crystal, space group, case, method, lowest optical phonon at the zone centre (negative if imaginary) [cm⁻¹]
Hf₂TiS₄Se₂, Cm, -, HSE06+D3(BJ), 59.07
AgBSe2, Cc, at 2 GPa, PET-MAD-S 1.6 (machine-learned potential), 26.48